DFT results

epitaxial Fe strained to the in-plane lattice of Pd(100) | RPBE (remark: the same calculation in r2SCAN+rVV10 missed its lab check on wetting; the slab's magnetism may be an artefact) | energy per atom to add monolayer 2 from the unstrained bulk metal 0.02 eV | energy per atom to add monolayer 3 from the unstrained bulk metal -0.04 eV | energy per atom to bury the first monolayer under the substrate's top layer -0.84 eV
pseudomorphically strained Zn thin film on an adsorbate-free TiN(100) substrate | RPBE (remark: the same calculation in r2SCAN+rVV10 missed its lab check on wetting; a layer relaxed to another structure in this method) | energy per atom to add monolayer 2 from the unstrained bulk metal 0.12 eV | energy per atom to add monolayer 3 from the unstrained bulk metal 0.02 eV